| formula | symmetry | method | E(VB) − E(VB−1) [eV] |
|---|---|---|---|
| HfP2Se6 | R3 | r²SCAN+rVV10 | 0.22 |